crystal  symmetry  method  remark  result
Ag1 Li2 P1 Se4  I4̄2m  DFT (PBEsol)  -  average electronic part of the relative permittivity 7.191; static refractive index n(0) averaged over directions 2.682
TmBi2S4Br  P4/mmm  DFT (PBEsol)  doubtful: the cell is unstable against strain in DFT  elastic modulus C11 75.22 GPa; elastic modulus C12 67.10 GPa; elastic modulus C13 23.30 GPa; elastic modulus C33 64.92 GPa; elastic modulus C44 -33.99 GPa